With HSE06 on r²SCAN geometries, we obtain for Sc-substituted GaP (F-43m, 3.12% Sc occupancy on the Ga site, 7.7×10²⁰ cm⁻³) (periodic neutral impurities, r2SCAN lattice of the undoped host, spin-orbit coupling neglected) (remark: not checked against measurements) a mean energy of the third-lowest Sc d level in the conduction band (above the valence band edge) of 3.19 eV, a bottom of the third-lowest Sc d level in the conduction band (above the valence band edge) of 3.19 eV, a top of the third-lowest Sc d level in the conduction band (above the valence band edge) of 3.19 eV, a filling of the third-lowest Sc d level in the conduction band of 0.0 % and a share on Sc of the third-lowest Sc d level in the conduction band of 26 %.